According to PBE, AgPb3 (I4/mmm) (+0.75% biaxial strain parallel to (100)) has a volume per atom of 29 Å^3/atom.
According to vdW-DF-cx, Mg2HgZnSe4 (P4mm) (remark: doubtful: it relaxed to a cell whose proportions differ from the given one's by over 8%) has a volume per atom of 21 Å^3/atom.
At the CHGNet 0.3.0 (machine-learned potential) level, CoNiSi4 (R-3m) (-1% biaxial strain parallel to (10-10)) shows a strain energy of 0.843 meV/atom and a mean in-plane stress (negative in compression) of -0.525 GPa.
According to PET-MAD-S 1.6 (machine-learned potential), Y4Sc3InN8 (P2/m) has a lowest zone-center optical phonon frequency (negative if imaginary) of 88.64 cm⁻¹.
At the PBEsol level, Sr2ScTaO6 (Amm2) (remark: doubtful) shows an effective mass of electrons of 0.45 m0.
At the PBE+U level, CsFeNb2O7 (Pmc21) shows a net magnetic moment μ of 0.0 μB per atom.
According to rev-vdW-DF2, SrBrI (P3m1) has a Hill-averaged shear modulus GH of 6.55 GPa, a VRH-averaged elastic modulus E of 16.83 GPa, an elastic stiffness constant C11 of 29.39 GPa, an elastic stiffness constant C12 of 8.62 GPa and an elastic stiffness constant C13 of 8.16 GPa.
According to r2SCAN+rVV10, LiNbO3 (C2/m) (+1% uniaxial strain along [010]) (remark: doubtful) has an effective mass of electrons of 1.36 m0.
At the r2SCAN level, Rb3KMn2O6 (P63/mcm) shows a net magnetic moment μ of 0.5 μB per atom.
According to PBE+D3, CuInO2 (R3m) (P = 1.5 GPa) has a density of states within about 0.2 eV of the Fermi energy of 0.374 states/eV per atom and a Fermi-surface average of vF of 1.842 10⁵ m/s.
According to r2SCAN+D4, simple cubic Bi has a density of states within about 0.2 eV of the Fermi energy of 0.528 states/eV per atom, a Fermi-surface average of vF of 17.78 10⁵ m/s, a Hill-averaged shear modulus GH of 20.51 GPa, a VRH-averaged elastic modulus E of 54.51 GPa, an elastic stiffness constant C11 of 136.4 GPa and an elastic stiffness constant C12 of 11.36 GPa. In the lab, Bi (R-3m) shows a shear modulus of 11.8 GPa (291 K) and a Young's modulus of 32.5 GPa (polycrystal, 298 K).
At the PBEsol level, a two-dimensional structure of TiCl3 shows a work function Φ of 5.1 eV.
At the PBE+D3(BJ) level, WSnS4 (P-6m2) shows a formation enthalpy of -0.5 eV/atom.
According to LDA, NbRu2Al (P4/mmm) has a B0 of 252 GPa.
At the r2SCAN level, Ba3Sn2 (P43212) shows a volume per atom of 40 Å^3/atom.
At the PET-OMat-S (machine-learned potential) level, PdNi3 (Pmmm) shows a volume per atom of 12 Å^3/atom.
According to PBEsol+SOC, hexagonal WC (P-6m2) (-3% biaxial strain parallel to (0001)) has a density of states within about 0.2 eV of the Fermi energy of 0.138 states/eV per atom.
According to PBEsol, PtAgIr3 (R3m) has a density of states within about 0.2 eV of the Fermi energy of 1.208 states/eV per atom.
At the PBE level, a two-dimensional structure of MoO3 (ε_biax = +0.75% in plane) shows a valence band maximum below the vacuum level of 8.5 eV.
According to PBEsol, HfTaC2 (R-3m) (on the lattice of TiTaC2) has a ⟨dNN⟩ of 2.176 Å and a ⟨dNN⟩ (Hf site, 6-fold coordination) of 2.210 Å.
According to PBEsol, tetragonal rutile VO2 has a density of states within about 0.2 eV of the Fermi energy of 0.507 states/eV per atom and a DOS spin polarization near EF of 83.13 %.
According to PET-OMat-S (machine-learned potential), IrCo2Ni (R-3m) (remark: not the ground state) has a formation enthalpy of 0.1 eV/atom.
According to PBEsol, Zn2SSe (P3m1) has a volume per atom of 21 Å^3/atom.
At the revTPSS level, gamma-Si3N4 shows a computed direct band gap of 3.412 eV. Experimentally, it has a band gap of 4.8 eV (c (cubic)).